First-principles data

[ωB97X-D3(BJ)] gaseous Sn(iPr)⁻, triplet, anion of: isopropyltin: zero-point energy = 2.495 eV
[optB88-vdW//rev-vdW-DF2] SiF3* on Si-terminated tetragonal MoSi2(112) precovered with 7.3 Si*/nm², 1.24 nm² cell (remark: the same calculation in rev-vdW-DF2 missed its lab check on clean surfaces; the surface itself rearranges; the layer rearranges into a lower form than its reference; the search may have missed a lower arrangement of the layer): formation energy (against HF(g), SiH4(g) and H2(g)) = -4.69 eV, change in adsorption energy from the clean surface (positive if weaker) = 0.13 eV
[r2SCAN ΔSCF on HSE06 geometries] GaN(0001)–Al2O3 interface structure, O atom (bonded to 3 Al at 1.70 to 1.88 Å; 5.0 Å from the defect's centre; 5.1 Å into the amorphous Al2O3 from the interface at the Ga face (0001) of GaN) at an O vacancy (charge 0; 3.6 Å into the amorphous Al2O3 from the interface at the Ga face (0001) of GaN) in a stack (remark: atoms' shifts narrowly missed their lab check; one small model of the interface; the glass has partly ordered): core-level O 1s binding-energy shift (relative to the mean line inside the amorphous Al2O3 without the defect) = -0.79 eV
[r2SCAN+rVV10//rev-vdW-DF2] dissociation of adsorbed SiClF3 into SiClF2* and F* on Si-terminated NbSi2(10-12) (remark: not checked against measurements): reaction energy (each species adsorbed separately) = -0.34 eV
[ωB97X-D3(BJ)] gaseous TaOBr2⁺, singlet, cation of: dibromooxotantalum: zero-point energy = 0.137 eV
[rev-vdW-DF2] the reaction SiHCl3* → SiCl3* + H* on Si-terminated tetragonal WSi2(112) (remark: this method missed its lab check): activation barrier from the adsorbed reactant = 0.46 eV, energy of the transition state relative to the gas-phase reactant = 0.06 eV
[HSE06] interstitial O in amorphous In2O3, at a site where it rests at charge 0 as a peroxide ion, with O bonded to In at 2.12 Å, In at 2.20 Å, and O bonded to In at 2.17 Å, In at 2.21 Å (remark: a learned potential made the glass; not checked against measurements, and a related check on crystals missed; the RPA puts such levels lower in energy; one site in one model): transition level below conduction band (0/-2) = 0.23 eV
[r2SCAN-D4/SMD//B3LYP-D4] F⁻-induced Ge-Ge bond breaking in GeH(OH)2-GeH3 (a germanium cluster model) in water, 3 further explicit waters, etchant at 1 mol/L, associative path (remark: this method missed its lab check; ωB97M-V's barriers for Ge and SiGe are far above those from measured etch rates): Gibbs energy barrier at 25 °C (largest rise from the reactants or any minimum reached first) = 106.8 kJ/mol, log10 of the Eyring rate per bond in s⁻¹ (25 °C, 1 mol/L of etchant) = -5.9
[harmonic transition-state theory on rev-vdW-DF2] transfer of one chlorine atom from SiCl3N(C(CH3)(NCH3))(CH3)* to the Si-terminated (011) face of RhSi (MnP structure, b < a < c) to leave SiCl2N(C(CH3)(NCH3))(CH3)* (remark: this method missed its lab check on barriers; a lower, chelated state may have been missed; the saddle is mainly another motion than the bond's breaking): log10 of the forward rate constant in s⁻¹ (200 °C) = 7.9, log10 of the forward rate constant in s⁻¹ (300 °C) = 8.7, log10 of the forward rate constant in s⁻¹ (400 °C) = 9.2
[PBE0-D3(BJ)//ωB97X-D3(BJ)] the gas-phase ion-pair formation e⁻ + OtBu → tBu⁺ + O⁻ + e⁻, parent molecule: tert-butoxyl radical (remark: not checked against measurements): thermochemical threshold energy at 0 K = 9.23 eV
[r2SCAN] N_O defect in amorphous InGaZnO4 with a low mass density of 5.24 g cm⁻³, charge -1, as a nitride ion, with N bonded to Zn at 1.94 Å, Zn at 1.96 Å, In at 2.15 Å, In at 2.16 Å (remark: a learned potential made the glass): highest harmonic wavenumber of the defect's atoms, with the host held = 636 cm-1, Bader charge of that N = -1.52 e
[HISS] near-interface trivalent germanium (two Ge back bonds, one O back bond), Al2O3 on Ge(001), 0.3 Å into the Ge from interface 2, the lower (001) face of Ge against Al2O3, total charge 0, reaction: Ge• + H2 → Ge-H + H (remark: one path at one site in one model; the released atom ends up bonded, not free; an end point may not be fully relaxed; more than one step, with one saddle converged; not checked against measurements): reverse barrier = 0.87 eV
[r2SCAN+rVV10] short-circuited Pt(110)/Hf0.5Zr0.5O2(001)/Pt(110) capacitor with a polar Pca2_1 film, 8 cation planes thick, ordered alloy, fcc Pt strained to fit the film, abrupt single-domain model, polarization counted from cubic fluorite (remark: this method missed its lab check; the electrode is strained by up to 5.7%; an electrode reconstructed; includes any change in the interface's bonding): change in the electron barrier on polarization switching (pointing away from the electrode minus toward it) = -0.48 eV, change in the electron barrier on polarization switching (pointing away from the electrode minus toward it, scaled to a thick film) = -0.41 eV, effective screening length = -0.033 Å
[rev-vdW-DF2//r2SCAN+rVV10] bare (0001) face of ruthenium, (1,3-cyclohexadiene)(p-cymene)ruthenium adsorbed on a full inhibitor layer of bis(dimethylamino)dimethylsilane (bound by SiMe2(NMe2)2 → SiC6H17N2* + ½ H2; 1.9 per nm²), 1.57 nm² cell (remark: not checked against measurements): molecular adsorption energy (negative if bound) = -0.64 eV
[ωB97X-D3(BJ)] gaseous Hf(CH2SiMe3)Cl3⁺, doublet, rearranged, cation of: trichloro(trimethylsilylmethyl)hafnium: zero-point energy = 3.829 eV
[optB88-vdW//r2SCAN+rVV10] amorphous Si2N2O with 1.7 NH2, 3.4 OH and 3.4 NH per nm², reaction O-H* + MoOCl4 → O-MoCl4(OH)*, 1.18 nm² cell (remark: r2SCAN+rVV10 missed its lab check on barriers; a higher saddle may lie on the way; its edge-sharing tetrahedra may be unusually reactive; one patch of a glass that a learned potential made; the slab has a lower form): activation barrier (from the adsorbed state) = 0.70 eV, transition-state energy (relative to the separated reactants) = -0.50 eV